When a dilute Mg solute in SrAu2Si2 (I4/mmm) is calculated with r2SCAN meta-GGA (remark: it replaces Au), the ΔH_sol at saturation is 0.43 eV and the misfit volume ΔV is 4.8 Å³ per solute atom.
We ran r2SCAN+rVV10 on a single copper impurity atom in rhombohedral PtTe (R-3m, no. 166) (remark: it replaces Pt) and found that its ΔH_sol at saturation is 1.23 eV and its misfit volume ΔV is -1.5 Å³ per solute atom.
We ran r2SCAN+rVV10 on a dilute Se solute in Cu2GeTe3 (Imm2) (remark: it replaces Te) and found that its ΔH_sol at saturation is 0.08 eV and its misfit volume ΔV is -10.8 Å³ per solute atom.
We ran r2SCAN meta-GGA on a single molybdenum impurity atom in alpha-Pt2Si (remark: it replaces Pt) and found that its ΔH_sol at saturation is 1.05 eV and its misfit volume ΔV is 1.8 Å³ per solute atom.
We ran r2SCAN meta-GGA on a dilute Co solute in V2IrB2 (Pnnm) (remark: it replaces Ir) and found that its ΔH_sol at saturation is 0.08 eV, its misfit volume ΔV is -3.7 Å³ per solute atom and its solute magnetic moment is 1.5 Bohr magnetons.
When a single copper impurity atom in tetragonal Rh2SrGe2 (I4/mmm, no. 139) is calculated with r2SCAN meta-GGA (remark: it replaces Ge), the ΔH_sol at saturation is 0.15 eV and the misfit volume ΔV is -1.0 Å³ per solute atom.
We ran r2SCAN meta-GGA on a single silicon impurity atom in cubic Co3Fe (Fm-3m, no. 225) (remark: it replaces Co) and found that its ΔH_sol at saturation is 0.10 eV and its misfit volume ΔV is -0.8 Å³ per solute atom.
We ran r2SCAN meta-GGA on a single copper impurity atom in cubic ZnTi3N (Pm-3m, no. 221) (remark: it replaces Zn) and found that its ΔH_sol at saturation is 0.23 eV and its misfit volume ΔV is -1.3 Å³ per solute atom.
We ran r2SCAN meta-GGA on a dilute Co solute in Ti3InN (Pm-3m) (remark: it replaces In) and found that its ΔH_sol at saturation is 0.61 eV, its misfit volume ΔV is -9.0 Å³ per solute atom and its solute magnetic moment is 1.8 Bohr magnetons.
When a single gallium impurity atom in rock-salt ZrN (Fm-3m, no. 225) is calculated with r2SCAN meta-GGA (remark: it replaces Zr), the ΔH_sol at saturation is 1.92 eV and the misfit volume ΔV is -3.1 Å³ per solute atom.
We ran r2SCAN meta-GGA on a single copper impurity atom in cubic Co21Sc2B6 (Fm-3m, no. 225) (remark: it replaces Co) and found that its ΔH_sol at saturation is 0.20 eV and its misfit volume ΔV is -0.4 Å³ per solute atom.
We ran r2SCAN meta-GGA on a single vanadium impurity atom in orthorhombic AlNi2Er2 (Immm, no. 71) (remark: it replaces Al; 4f moments left out) and found that its ΔH_sol at saturation is 0.69 eV, its misfit volume ΔV is 1.6 Å³ per solute atom and its solute magnetic moment is 2.1 Bohr magnetons.